HgCu2GeSe3Te (Cm), point defect Sb_Ge, 1 in every 4 substituted; vdW-DF3-opt2; density of states within about 0.4 eV of the Fermi energy 0.205 states/eV per atom
AuIr2La3Mg3 (P31m); HSE06; density of states within about 0.4 eV of the Fermi energy 0.555 states/eV per atom
Ir2ZnGa (P4/mmm), neutral Ir-on-Zn antisite, 32-atom cell; r2SCAN+SOC; density of states within about 0.4 eV of the Fermi energy 0.319 states/eV per atom
MnCoAl12 (Amm2), neutral Al vacancy (next to 10 Al and 1 Co), 28-atom cell; r2SCAN-L; density of states within about 0.4 eV of the Fermi energy 0.315 states/eV per atom
W2Nb2V3CrC6 (Pm); HSE06; density of states within about 0.4 eV of the Fermi energy 0.372 states/eV per atom
Al2Zn9Sc3 (C2/m), point defect Lu_Sc (12-fold site), 1 in every 6 substituted; PBEsol; density of states within about 0.4 eV of the Fermi energy 0.447 states/eV per atom
GaRh2V (P4/mmm); TM; density of states within about 0.4 eV of the Fermi energy 0.669 states/eV per atom
RbCuF3 (Cmmm), Ba substituting for Rb, 1 in 6; r2SCAN; density of states within about 0.4 eV of the Fermi energy 0.375 states/eV per atom